[r2SCAN+rVV10] alpha-germanium monoselenide (Pnma, no. 62), P substituting for Se (P_Se): P–Ge nearest-neighbour bond length for charge -1 = 2.42 Å, Δr(P) from the lattice site, q = -1 = 0.12 Å